Silver substituting for tin in columbite-type SnO2 (1 in 8) was studied in r2SCAN+D3(BJ)-ATM, where its total spin magnetic moment of the cell equals 1 μ_B and its largest atomic spin magnetic moment equals 0.351 μ_B.
Within MS2, niobium substituting for silicon in CdI2-type SiS2 (11.1% Nb) is found to have a total spin magnetic moment of the cell of 1 μ_B and a largest atomic spin magnetic moment of 0.553 μ_B.